| Compound | Symmetry | System | Theory | Distance of the lowest-energy site from the dislocation core centre [angstrom] |
|---|---|---|---|---|
| Ag | Fm3̄m, #225 | Ag-site Si impurity at the edge dislocation (b = 1/2⟨110⟩), Burgers vector 1/2⟨110⟩, line along ⟨112⟩, glide plane (111), one defect per 9.9 Å of line | DFT (PBEsol) | 5.5 |